Calculated properties

clean (0001) surface of ruthenium, reaction SiMe3Cl → C3H8ClSi* + H* (by C-H scission; SiMe3Cl = chlorotrimethylsilane), 1.01 nm² cell / optB88-vdW//r²SCAN+rVV10 (remark: r2SCAN+rVV10 missed its lab check on barriers) / activation barrier (from the adsorbed state) 0.72 eV / transition-state energy (relative to the separated reactants) -0.04 eV
Si0.5Ge0.5(100)-(2×1), with one H on each dimer atom, etch step (*Si)2(*SiH)GeF + HF(g) + H2O(g) → (*Si)(*SiH)GeF2 + *SiH + H2O(g) (HF breaking the Ge-Si back bond, with H2O as the proton's relay), at a site where one Ge atom starts bonded to F at 1.76, Si at 2.40, Si at 2.41, Si at 2.45 Å, 1.22 nm² cell / RPBE//r²SCAN+rVV10 (remark: r2SCAN+rVV10 missed its lab check on barriers; one random arrangement of the alloy; other bonds change too) / activation barrier (from the adsorbed state) 1.95 eV / transition-state energy (relative to the separated reactants) 1.57 eV / reverse barrier (from the adsorbed products) 1.30 eV
otherwise H-passivated Si(001)-2×1 surface with non-rebonded SB steps, reaction Si2H6(g) → Si2H5* + H* (dissociative adsorption) at two neighbouring atoms of a step's edge (bare Si and bare Si), 4.73 nm² cell / RPBE//r²SCAN+rVV10 (remark: r2SCAN+rVV10 missed its lab check on barriers; a spin crossing wasn't calculated; its electronic state is in doubt) / activation barrier (from the adsorbed state) 0.22 eV / transition-state energy (relative to the separated reactants) 0.65 eV / reverse barrier 2.25 eV / overall barrier (largest rise from any state to a later one) 0.65 eV
amorphous SiO2 with 4.1 OH per nm², reaction O-H* + SiH2(NEt2)2 → O-SiH(NEt2)2* + H2 (SiH2(NEt2)2 = bis(diethylamino)silane), 1.45 nm² cell / optB88-vdW//r²SCAN+rVV10 (remark: r2SCAN+rVV10 missed its lab check on barriers; one patch of a glass that a learned potential made; the adsorbed and transition states count from slightly different forms of the surface; the slab has a lower form) / activation barrier (from the adsorbed state) 1.44 eV